Calculated properties

## RuCoNi2Al4 (Amm2)
GGA-PBEsol results
density: 6.653 g/cm³
mean distance to the nearest neighbour: 2.474 Å
lattice constant a: 2.964 Å
lattice constant b: 5.695 Å
lattice constant c: 11.39 Å
mean distance from the Ru site to its 14 nearest neighbours: 2.683 Å

## PdCsO6Br (P312, #149)
r²SCAN results
computed smallest direct gap: 1.824 eV

## Mg6SSeTe4 (P3m1, #156)
r²SCAN results
electron effective mass: 0.28 m_e

## tungsten silicide (W3Si2) (P4/mbm, #127)
HSE results
volume: 14.2 Å³/atom